First-principles data

When Ag4Sn3Te8Ti (R-3m, #166) is calculated with r2SCAN (remark: the magnetic order is undecided), the magnetic moment is 0.1 μB per atom. We ran r2SCAN+rVV10 on NbO6Tc (P-421m, #113) and found that its magnetic moment is 0.0 μB per atom. We ran HSE06 on CaMo6O12 (I4/m, #87) and found that its magnetic moment is 0.0 μB per atom. When F24Mg23N7NaO (P4mm, #99) is calculated with r2SCAN+rVV10, the magnetic moment is 0.0 μB per atom. We ran HSE06 on GdO5SiY (P21/c, #14) (remark: the magnetic order is undecided) and found that its magnetic moment is 0.0 μB per atom. When Au2InSc (P2/m, #10) is calculated with r2SCAN, the magnetic moment is 0.0 μB per atom. We ran r2SCAN on hollandite iridium dioxide and found that its magnetic moment is 0.0 μB per atom. We ran r2SCAN+U+rVV10 on Cu23O12 (P-3m1, #164) (remark: the magnetic order is undecided) and found that its magnetic moment is 0.0 μB per atom. We ran r2SCAN+rVV10 on Li2NiSn (F-43m, #216) and found that its magnetic moment is 0.0 μB per atom. We ran r2SCAN+U+rVV10 on ordered W0.5Mo0.5O3 (P21/m, #11) and found that its magnetic moment is 0.0 μB per atom. When Cs5F9O6Ti4 (P63/mmc, #194) is calculated with HSE06, the magnetic moment is 0.0 μB per atom. We ran r2SCAN on B8Pb2Zr5 (P3m1, #156) and found that its magnetic moment is 0.0 μB per atom. When AsGa2Ge2Te (P-3m1, #164) is calculated with r2SCAN+rVV10, the magnetic moment is 0.0 μB per atom. When B-type holmia is calculated with r2SCAN (remark: 4f moments left out), the magnetic moment is 0.0 μB per atom. When O5Sr3Ti (P4/ncc, #130) is calculated with r2SCAN, the magnetic moment is 0.0 μB per atom. We ran r2SCAN+rVV10 on Ba2Bi3O12Sb (P-31m, #162) and found that its magnetic moment is 0.0 μB per atom. When ZrPtGa2 (Cmcm) is calculated with r2SCAN, the magnetic moment is 0.0 μB per atom. We ran HSE06 on Ba2PbO4 (barium orthoplumbate) (Cmce, #64) and found that its magnetic moment is 0.0 μB per atom. When Hf8N27Nb6ScZr12 (Fm-3m, #225) is calculated with r2SCAN, the magnetic moment is 0.0 μB per atom. When CoSbS (cobalt sulfoantimonide) (Pca21, #29) is calculated with r2SCAN+rVV10, the magnetic moment is 0.0 μB per atom. When Ca8Cu2O9 (C2/m, #12) is calculated with r2SCAN, the magnetic moment is 0.0 μB per atom. Measurements on CoCr2O4 (Fd-3m) find a saturation moment per atom of 0.0257 μB (spinel, 4 K). We ran HSE06 on spinel cobalt(II) chromite and found that its magnetic moment is 0.4 μB per atom. When Al9BaIr2 (P6/mmm, #191) is calculated with r2SCAN, the magnetic moment is 0.0 μB per atom. When MnTi3Te6 (R-3) is calculated with r2SCAN, the magnetic moment is 0.3 μB per atom. When BaLaO (P4/nmm) is calculated with r2SCAN (remark: the magnetic order is undecided), the magnetic moment is 0.0 μB per atom. We ran r2SCAN on PbO (lead monoxide) (I4/mmm, #139) and found that its magnetic moment is 0.0 μB per atom. When Ag2AuO6Sc3 (P-3m1, #164) is calculated with r2SCAN, the magnetic moment is 0.0 μB per atom. When Ba3O8Ti2 (Cm, #8) is calculated with r2SCAN+U+rVV10, the magnetic moment is 0.0 μB per atom. We ran r2SCAN on AgBCsPd14S2 (P1, #1) and found that its magnetic moment is 0.0 μB per atom. We ran r2SCAN on Al3CrFeMnSi3 (C2/m, #12) and found that its magnetic moment is 0.0 μB per atom. When CaIn2AlH4 (I-42m) is calculated with r2SCAN+rVV10, the magnetic moment is 0.0 μB per atom. When Mo17S36Si (P-6m2, #187) is calculated with HSE06+D3 (remark: the magnetic order is undecided), the magnetic moment is 0.0 μB per atom.